Simulation summary

1. ferroelectric LiNbO3 (space group R3c), W_i center: HSE (remark: a lower state may be missing; an unsure finite-size correction; the guest may have taken a host atom's site; this method missed its lab check on levels) PL FWHM (300 K, hole capture, initial charge +5) 0.80 eV
2. BN (space group F-43m), P_B center: HSE (remark: a charge may not be stable) PL FWHM (300 K, hole capture, initial charge +1) 0.94 eV
3. cubic Y2O3, K_Y center, at the 8a Wyckoff position with 6 O nearest neighbours, average distance 2.28 Å: DD-RSH-CAM FWHM at 300 K of the luminescence from electron capture by a centre of charge -1 0.72 eV
4. monoclinic Ga2O3, Ti_Ga center, Wyckoff letter i, multiplicity 4, bonded to 6 O, mean bond length 2.00 Å: DD-RSH-CAM (remark: this method missed its lab check on levels) PL FWHM (300 K, hole capture, initial charge 0) 0.74 eV
5. tungstenite (WS2) (space group P6_3/mmc), Ni_W center: HSE (remark: a charge may not be stable; a lower state may be missing; this method missed its lab check on levels) PL FWHM (300 K, hole capture, initial charge -2) 0.41 eV
6. monoclinic As2Se3 (space group P2_1/c), Mo_As center, site 4e (3 × Se, mean bond length 2.43 Å): HSE (remark: a lower state may be missing) FWHM at 300 K of the luminescence from electron capture by a centre of charge +1 0.35 eV
7. GaP, Hf_Ga center: HSE (remark: this method missed its lab check on levels) PL FWHM (300 K, hole capture, initial charge 0) 0.20 eV
8. zinc-blende GaSb (space group F-43m), W on Ga's site: DD-RSH-CAM (remark: an unsure finite-size correction) FWHM at 300 K of the luminescence from electron capture by a centre of charge +1 0.20 eV
9. HfZrO4 (space group Cmmm), Si on Zr's site: DD-RSH-CAM FWHM at 300 K of the luminescence from electron capture by a centre of charge +1 0.79 eV
10. GaAl7N8 (space group Cm), Zn on Al's site, an ordered alloy, on the 2a site with 4 N neighbours at a mean 1.90 Å: HSE (remark: not checked against measurements) FWHM at 300 K of the luminescence from electron capture by a centre of charge 0 0.51 eV
11. beta-Si3N4 (space group P63/m), Ga on Si's site: DD-RSH-CAM (remark: this method missed its lab check on levels) FWHM at 300 K of the luminescence from electron capture by a centre of charge 0 0.72 eV
12. α-AlF3 (space group R-3c), Ta on Al's site: DD-RSH-CAM FWHM at 300 K of the luminescence from electron capture by a centre of charge +2 0.98 eV
13. B-Ta2O5, Ir_Ta center: HSE FWHM at 300 K of the luminescence from electron capture by a centre of charge 0 0.70 eV
14. 3C-SiC (space group F-43m), interstitial As: HSE (remark: a lower state may be missing; the guest may have taken a host atom's site; this method missed its lab check on levels) PL FWHM (300 K, hole capture, initial charge +1) 0.54 eV
15. alpha-Al2O3, Ce_Al center: DD-RSH-CAM (remark: not checked against measurements) PL FWHM (300 K, hole capture, initial charge 0) 0.79 eV
16. zinc-blende GeSi (space group F-43m), Mn_i center: HSE (remark: a lower state may be missing; this method missed its lab check on levels) FWHM at 300 K of the luminescence from electron capture by a centre of charge +2 0.18 eV
17. monoclinic HfO2 (space group P2_1/c), vanadium incorporated on the hafnium sublattice: DD-RSH-CAM (remark: this method missed its lab check on levels) FWHM at 300 K of the luminescence from electron capture by a centre of charge 0 0.82 eV
18. YAG (Y3Al5O12), Mg_i center: HSE (remark: a lower state may be missing; this method missed its lab check on levels) PL FWHM (300 K, hole capture, initial charge +1) 0.63 eV
19. ZnInGaO4 (space group R3m), Co_Ga center: HSE (remark: this method missed its lab check on levels) PL FWHM (300 K, hole capture, initial charge -1) 0.67 eV
20. zinc-blende AlAs (space group F-43m), Br on As's site: DD-RSH-CAM (remark: a charge may not be stable) PL FWHM (300 K, hole capture, initial charge +1) 0.38 eV
21. GaN, O_i center: DD-RSH-CAM (remark: a lower state may be missing; this method missed its lab check on levels) FWHM at 300 K of the luminescence from electron capture by a centre of charge +1 0.68 eV
22. rutile (TiO2), Ru_Ti center: HSE FWHM at 300 K of the luminescence from electron capture by a centre of charge +1 0.65 eV
23. polar orthorhombic ZrO2, Ar_i center: HSE (remark: the carriers may be the host's own; a lower state may be missing; a charge may not be stable; this method missed its lab check on levels) PL FWHM (300 K, hole capture, initial charge -1) 0.66 eV
24. HfSiO4 (space group I4_1/amd), Zr_Hf center: DD-RSH-CAM PL FWHM (300 K, hole capture, initial charge -1) 0.74 eV